Calculated properties

Crystal, Functional, Remark, Result
orthorhombic Co2Si (001) on tetragonal In (101), r2SCAN+rVV10, -, W_sep 2.37 J/m2; shortest distance across the interface 2.50 Å; contact potential difference 0.821 eV
Pmc21 InGaN2(100) [wurtzite (11-20)] on Pm-3m SrTiO3(110), r2SCAN+rVV10, -, W_sep 1.46 J/m2; shortest distance across the interface 1.86 Å; interfacial dipole 1.26 eV
cubic CoSi2 (110) on cubic InSb (110), r2SCAN+rVV10, this method failed a lab check: work of separation, W_sep 1.48 J/m2
Im-3m Ta(100) on Fm-3m MgS(100), r2SCAN+rVV10, this method failed a lab check: work of separation, W_sep 1.44 J/m2
rhombohedral Sb2Te3 (0001) on orthorhombic Ta3N5 (001), r2SCAN+rVV10, -, W_sep 0.599 J/m2; shortest distance across the interface 2.95 Å; interfacial dipole -0.309 eV
Pm-3m ScAl3(110) on I4/mmm Gd2BiO2(101), r2SCAN+rVV10, -, W_sep 1.39 J/m2; shortest distance across the interface 1.89 Å; contact potential difference -0.324 eV
"orthorhombic NiSb2 (010) on hexagonal TaB2 (10-11), lattice match 4", r2SCAN+rVV10, -, W_sep 1.28 J/m2; shortest distance across the interface 2.08 Å; contact potential difference 0.262 eV
hexagonal WS2 (0001) on monoclinic Zn2V2O7 (110), r2SCAN+rVV10, -, W_sep 0.278 J/m2; shortest distance across the interface 3.01 Å; interfacial dipole -0.118 eV
trigonal PdTe2 (0001) on cubic Rb2TeCl6 (111), r2SCAN+rVV10, this method failed a lab check: work of separation, W_sep 0.239 J/m2
Zn (0001) deposited on V-ended 211 MAX-type V2AlC (0001), r2SCAN+rVV10, -, W_sep 3.30 J/m2; metal–substrate work of adhesion Wa (not exceeding 2σ_metal) 1.15 J/m2; Young's contact angle 0 degrees; film–substrate separation 2.14 Å
tetragonal Cu2CdSnTe4 (101) on orthorhombic GeSe (001), r2SCAN+rVV10, -, W_sep 0.431 J/m2; shortest distance across the interface 2.65 Å; interfacial dipole 0.352 eV
"I4/mmm MoSi2(001) on Fm-3m TaN(100), fit 2", r2SCAN+rVV10, -, W_sep 2.60 J/m2; shortest distance across the interface 2.54 Å; contact potential difference 1.45 eV
"orthorhombic V2B3 (111) on cubic Cu (111), lattice match 3", r2SCAN+rVV10, -, W_sep 3.40 J/m2; shortest distance across the interface 2.05 Å; contact potential difference -0.126 eV
hexagonal WC (10-10) on tetragonal BaWO4 (001), r2SCAN+rVV10, this method failed a lab check: work of separation, W_sep 0.465 J/m2
"tetragonal SrTiN2 (001) on tetragonal Sr2TiO4 (001), lattice match 2", r2SCAN+rVV10, -, W_sep 0.587 J/m2; shortest distance across the interface 2.46 Å; interfacial dipole 0.301 eV
cubic Mo (111) on hexagonal Co (0001), r2SCAN+rVV10, -, W_sep 3.98 J/m2; shortest distance across the interface 2.47 Å; contact potential difference -1.07 eV
cubic CoSi (100) on tetragonal MnO2 (100), r2SCAN+rVV10, this method failed a lab check: work of separation, W_sep 2.49 J/m2
orthorhombic Cu3Al (100) on rhombohedral Sb (0001), r2SCAN+rVV10, -, W_sep 1.02 J/m2; shortest distance across the interface 2.68 Å; contact potential difference 0.720 eV
tetragonal V8N (100) on cubic TiN (100), r2SCAN+rVV10, -, W_sep 3.52 J/m2; shortest distance across the interface 1.95 Å; contact potential difference 1.89 eV
rhombohedral Bi2Se3 (0001) on tetragonal KN3 (100), r2SCAN+rVV10, -, W_sep 0.223 J/m2; shortest distance across the interface 3.19 Å; interfacial dipole -0.0209 eV
rhombohedral CaSnF6 (01-12) on monoclinic As2Te3 (100), r2SCAN+rVV10, -, W_sep 0.200 J/m2; shortest distance across the interface 2.94 Å; interfacial dipole 0.0429 eV
tetragonal NiSi3P4 (100) on orthorhombic Rb2PtS2 (001), r2SCAN+rVV10, -, W_sep 0.402 J/m2; shortest distance across the interface 3.23 Å; interfacial dipole 3.10 eV
cubic Pt (111) on tetragonal MoSi2 (101), r2SCAN+rVV10, -, W_sep 4.51 J/m2; shortest distance across the interface 2.24 Å; contact potential difference 0.713 eV
Fm-3m CoSi2(111) on Pm-3m RbAu(110), r2SCAN+rVV10, this method failed a lab check: work of separation, W_sep 1.17 J/m2